DFT results

According to DFT-HSE06, copper silver oxide (Cu3Ag3O2) (P1, triclinic) has an excess enthalpy over a mechanical mixture of P-31m Ag3O and P-31m Cu3O of 20.58 meV/atom.